r²SCAN+rVV10 predicts that tetragonal GaBi (No. 129) has an ε1 at 633 nm of 14 and an Im(ε) at 633 nm of 23.
r²SCAN gives hexagonal Hf6CrAs2 (No. 189) a resistivity–mean free path product along the worst axis of 66.3 ×10⁻¹⁶ Ω m².
r²SCAN+rVV10 gives CaSbAs (Cmcm) a Sb 5s electron count per atom (filled states) of 1.8, an antimony 5s band centre (filled states only, Fermi level at zero) of -9.15 eV, a Sb 5p electron count per atom (filled states) of 3.7, an antimony 5p band centre (filled states only, Fermi level at zero) of -2.73 eV, an As 4s electron count per atom (filled states) of 1.8 and an arsenic 4s band centre (filled states only, Fermi level at zero) of -10.92 eV.
r²SCAN predicts that LaCo4Ge6 (I-42m) has a shear modulus of 65.6 GPa, a modulus of elasticity of 170 GPa, a negative ratio of transverse to axial strain of 0.29, a D_calc of 7.86 g/cm³, a B of 136 GPa and a universal elastic anisotropy index of 1.7.